Calculated properties

According to DFT (r2SCAN), a sheet of Zr2Se3Te (space group C2/m) (1 layer) (remark: doubtful: it includes the strain energy of another functional's geometry) has a formation enthalpy of -1.4 eV/atom.
According to HISS, a (100) slab of ordered In0.5Ga0.5N (t_film ≈ 8 Å, surface ∥ parent {11-20}_hex, Sc replacing the outermost In) has a calculated smallest valence-to-conduction band gap at the same k-point of 2.967 eV.
At the DFT (r2SCAN) level, the neutral Au_{Nb} defect (next to 14 Nb) in Nb5Au2 (space group #139) (35-atom simulation cell) shows a mean radial shift ⟨Δr⟩ of the defect's first neighbours (negative if inward) of 0.015 Å and a maximum atomic displacement in the host lattice of 0.045 Å.
At the DFT-PBEsol level, a (11-20) slab of Ti3TaC2N2 (space group #166) (4.6 Å slab) shows a workfunction of 3.8 eV.